DFT results

According to r2SCAN, Zr3Sn [P63/mmc] has a theoretical density of 7.299 g/cm³, a ⟨dNN⟩ of 3.137 Å, a unit cell dimension a of 6.312 Å, a lattice parameter c of 5.174 Å and a Sn-site bond length averaged over the 12 nearest neighbours of 3.156 Å. According to r2SCAN, WNbSi2C4 [P3m1, No. 156] has a theoretical density of 6.673 g/cm³, a ⟨dNN⟩ of 1.938 Å, a unit cell dimension a of 3.146 Å, a lattice parameter c of 11.06 Å and a Nb-site bond length averaged over the 4 nearest neighbours of 2.069 Å. At the r2SCAN level, zinc-blende BeSe [F-43m] (+1.5% biaxial strain in the (001) plane) shows a theoretical density of 4.162 g/cm³, a ⟨dNN⟩ of 2.251 Å, a shortest bond length from Be to its first coordination sphere of 2.251 Å, a maximum first-shell Be–neighbour separation r_max of 2.251 Å and an ε⊥ (normal to the (001) plane) of -1.203 %. As measured, unstrained BeSe (sphalerite, F-43m) has a density of 4.315 g/cm³. According to r2SCAN, Al4NP2Bi [P-4m2] has a theoretical density of 4.179 g/cm³, a ⟨dNN⟩ of 2.279 Å, a unit cell dimension a of 3.840 Å, a lattice parameter c of 10.59 Å and a Bi-site bond length averaged over the 4 nearest neighbours of 2.632 Å. At the r2SCAN level, In3BN3P [P3m1, No. 156] shows a theoretical density of 5.997 g/cm³, a ⟨dNN⟩ of 1.987 Å, a unit cell dimension a of 3.448 Å, a lattice parameter c of 11.51 Å and a mean distance between the In site and its first-shell neighbors of 2.146 Å. At the HSE06 level, Ca2AlNbO6 [Fm-3m] shows a theoretical density of 4.383 g/cm³, a ⟨dNN⟩ of 2.050 Å, a unit cell dimension a of 7.655 Å and an avg. distance from Ca to its 12 NNs of 2.707 Å. At the r2SCAN level, Al5RhY [P4/mmm, No. 123] shows a theoretical density of 4.313 g/cm³, a ⟨dNN⟩ of 2.658 Å, a unit cell dimension a of 4.268 Å, a lattice parameter c of 6.905 Å and a Rh-site bond length averaged over the 8 nearest neighbours of 2.520 Å. At the PBEsol level, Ni2PtFe3 [Cmmm, No. 65] shows a theoretical density of 11.36 g/cm³, a ⟨dNN⟩ of 2.497 Å, a unit cell dimension a of 3.607 Å, a unit cell dimension b of 10.71 Å, a lattice parameter c of 3.633 Å and a Ni-site bond length averaged over the 12 nearest neighbours of 2.536 Å. At the PBEsol level, Zn2Ag2Sr [I4/mmm, No. 139] shows a theoretical density of 6.889 g/cm³, a ⟨dNN⟩ of 2.727 Å, a unit cell dimension a of 4.505 Å, a lattice parameter c of 10.31 Å and a Sr-site bond length averaged over the 16 nearest neighbours of 3.422 Å. According to r2SCAN, Zn2Be2TeS3 [Pm, No. 6] has a theoretical density of 4.099 g/cm³, a ⟨dNN⟩ of 2.202 Å, a unit cell dimension a of 5.330 Å, a unit cell dimension b of 3.771 Å, a lattice parameter c of 7.511 Å and a β angle of the conventional unit cell of 90.47 °. According to r2SCAN, La2Ag [P4/mmm, No. 123] has a theoretical density of 6.902 g/cm³, a ⟨dNN⟩ of 3.369 Å, a unit cell dimension a of 3.799 Å, a lattice parameter c of 12.86 Å and an Ag-site bond length averaged over the 12 nearest neighbours of 3.462 Å. According to r2SCAN, Mn5Fe3 [R32] (remark: doubtful) has a theoretical density of 7.073 g/cm³, a ⟨dNN⟩ of 2.417 Å, a unit cell dimension a of 6.644 Å, a lattice parameter c of 8.148 Å, an avg. distance from Mn to its 12 NNs of 2.674 Å and an avg. distance from Fe to its 12 NNs of 2.700 Å. According to r2SCAN, AlIr2TaCa [I-4m2, No. 119] has a theoretical density of 10.91 g/cm³, a ⟨dNN⟩ of 2.687 Å, a unit cell dimension a of 4.153 Å, a lattice parameter c of 11.16 Å and a Ta-site bond length averaged over the 4 nearest neighbours of 2.556 Å. According to HSE06, YLaO4 [P1, No. 1] has a theoretical density of 5.705 g/cm³, a ⟨dNN⟩ of 1.988 Å, a unit cell dimension a of 5.556 Å, a unit cell dimension b of 5.571 Å, a lattice parameter c of 5.840 Å and an avg. distance from La to its 4 NNs of 2.362 Å. At the r2SCAN level, RhV [Pm-3m, No. 221] shows a theoretical density of 9.172 g/cm³, a ⟨dNN⟩ of 2.625 Å, a unit cell dimension a of 3.031 Å and a Rh-site bond length averaged over the 8 nearest neighbours of 2.625 Å. According to r2SCAN, Al3La2Ge [P-6m2, No. 187] has a theoretical density of 4.839 g/cm³, a ⟨dNN⟩ of 2.805 Å, a unit cell dimension a of 4.369 Å, a lattice parameter c of 8.952 Å and a La-site bond length averaged over the 12 nearest neighbours of 3.372 Å. According to r2SCAN, bismuth disulfide [C2/c, No. 15] has a theoretical density of 5.966 g/cm³, a ⟨dNN⟩ of 2.571 Å, a unit cell dimension a of 12.55 Å, a unit cell dimension b of 7.149 Å, a lattice parameter c of 7.255 Å and a β angle of the conventional unit cell of 110.9 °. According to r2SCAN, Ga6NP2As3 [P3m1, No. 156] has a theoretical density of 4.987 g/cm³, a ⟨dNN⟩ of 2.291 Å, a unit cell dimension a of 3.839 Å, a lattice parameter c of 18.76 Å and a mean distance between the Ga site and its first-shell neighbors of 2.345 Å. At the HSE06 level, LaBaNaCl6 [P3, No. 143] shows a theoretical density of 3.581 g/cm³, a ⟨dNN⟩ of 2.948 Å, a unit cell dimension a of 7.724 Å, a lattice parameter c of 4.595 Å and a mean distance between the Cl site and its first-shell neighbors of 3.273 Å. At the r2SCAN level, RuVNbC [P-6m2, No. 187] shows a theoretical density of 8.489 g/cm³, a ⟨dNN⟩ of 2.231 Å, a unit cell dimension a of 2.962 Å, a lattice parameter c of 13.23 Å and a V-site bond length averaged over the 3 nearest neighbours of 2.020 Å. At the r2SCAN level, Al2Mg2Ca [I4/mmm, No. 139] shows a theoretical density of 1.965 g/cm³, a ⟨dNN⟩ of 2.837 Å, a unit cell dimension a of 4.414 Å, a lattice parameter c of 12.37 Å and a mean distance between the Al site and its first-shell neighbors of 2.546 Å. According to r2SCAN, Cu2BaSi [Pmmn, No. 59] has a theoretical density of 5.751 g/cm³, a ⟨dNN⟩ of 2.613 Å, a unit cell dimension a of 4.195 Å, a unit cell dimension b of 6.622 Å, a lattice parameter c of 6.080 Å and a Cu-site bond length averaged over the 6 nearest neighbours of 2.456 Å. At the r2SCAN level, AlIn3N4 [P-43m, No. 215] shows a theoretical density of 6.284 g/cm³, a ⟨dNN⟩ of 2.008 Å, a unit cell dimension a of 4.834 Å and a N-site bond length averaged over the 4 nearest neighbours of 2.098 Å. At the r2SCAN level, TaSc2AsO8 [Cmmm, No. 65] shows a theoretical density of 5.860 g/cm³, a ⟨dNN⟩ of 1.906 Å, a unit cell dimension a of 6.513 Å, a unit cell dimension b of 6.753 Å, a lattice parameter c of 6.105 Å and a Sc-site bond length averaged over the 6 nearest neighbours of 2.091 Å.